{"compound": "Al2BeGeN4 (213) surface", "space_group": "I-42m, tetragonal", "method": "DFT (r2SCAN)", "remark": "may be polar", "E_surf [J/m²]": 3.05}
{"compound": "RhH2", "space_group": "Fm-3m", "system": "(331) surface", "method": "DFT (r2SCAN)", "E_surf [J/m²]": 0.98}
{"compound": "Cu2V (105) surface", "space_group": "I4/mmm, tetragonal", "method": "DFT (r2SCAN)", "E_surf [J/m²]": 2.04}
{"compound": "As2O3 (30-1) surface", "space_group": "P2_1, monoclinic", "method": "r2SCAN+rVV10", "remark": "perhaps lowered by a distortion", "E_surf [J/m²]": 0.67}
{"compound": "Cu5Sn7", "space_group": "I4mm", "system": "(111) surface", "method": "DFT (r2SCAN)", "E_surf [J/m²]": 0.47}
{"compound": "CaCu3MnO12Ru3 (11-20) surface", "space_group": "R-3, rhombohedral", "method": "DFT (r2SCAN)", "E_surf [J/m²]": 1.47}
{"compound": "GeIrSc (112) surface", "space_group": "Pnma, orthorhombic", "method": "DFT (r2SCAN)", "E_surf [J/m²]": 1.70}
{"compound": "Ag6Au3Cd2 (-112) surface", "space_group": "P-1, triclinic", "method": "DFT (r2SCAN)", "E_surf [J/m²]": 0.86}
{"compound": "Al2CuO4 spinel (311) surface", "method": "DFT (r2SCAN)", "E_surf [J/m²]": 1.67}
{"compound": "Ag5Mg2Sn (010) surface", "space_group": "Pbam, orthorhombic", "method": "DFT (r2SCAN)", "E_surf [J/m²]": 0.79}
{"compound": "BaP2 (10-1) surface", "space_group": "P2_1/c, monoclinic", "method": "DFT (r2SCAN)", "E_surf [J/m²]": 0.61}
{"compound": "CaMg8Pd4 (110) surface", "space_group": "I4/mmm, tetragonal", "method": "DFT (r2SCAN)", "E_surf [J/m²]": 1.00}
{"compound": "Fe11O24Ti5 (010) surface", "space_group": "P1, triclinic", "method": "DFT (r2SCAN)", "E_surf [J/m²]": 1.20}
{"compound": "Ba3CuPd2 (001) surface", "space_group": "Pnma, orthorhombic", "method": "r2SCAN+rVV10", "E_surf [J/m²]": 0.59}
{"compound": "PtSiSb", "space_group": "Pbca", "system": "(100) surface", "method": "DFT (r2SCAN)", "E_surf [J/m²]": 1.29}
{"compound": "P2Pd15 (10-14) surface", "space_group": "R-3, rhombohedral", "method": "DFT (r2SCAN)", "E_surf [J/m²]": 1.50}
{"compound": "ferroelectric Bi2O9SrTa2 (011) surface", "method": "DFT (r2SCAN)", "E_surf [J/m²]": 1.09}
{"compound": "ScRh2Sn2", "space_group": "P4/nmm", "system": "(103) surface", "method": "DFT (r2SCAN)", "remark": "perhaps lowered by a distortion", "E_surf [J/m²]": 0.75}
{"compound": "Mg2Pd3Y3 (041) surface", "space_group": "Cmcm, orthorhombic", "method": "DFT (r2SCAN)", "E_surf [J/m²]": 1.11}
{"compound": "Al3Hf2Zn (10-14) surface", "space_group": "R-3m, rhombohedral", "method": "DFT (r2SCAN)", "E_surf [J/m²]": 2.00}
{"compound": "BiF4Li (123) surface", "space_group": "I4_1/a, tetragonal", "method": "r2SCAN+rVV10", "E_surf [J/m²]": 0.59}
{"compound": "BaSr2RhO5", "space_group": "Immm", "system": "(012) surface", "method": "DFT (r2SCAN)", "E_surf [J/m²]": 1.05}
{"compound": "PdScZn (021) surface", "space_group": "Cmcm, orthorhombic", "method": "DFT (r2SCAN)", "E_surf [J/m²]": 1.46}
{"compound": "AgIn2LiS4 (110) surface", "space_group": "I-4, tetragonal", "method": "r2SCAN+rVV10", "E_surf [J/m²]": 0.63}